Compound; Space group; Theory; Remark; Mixing enthalpy with respect to F-43m ZnO and F-43m MgO [meV atom⁻¹]
MgZnO2; P-4m2; rSCAN; doubtful: it includes the strain energy of another functional's geometry; -10.38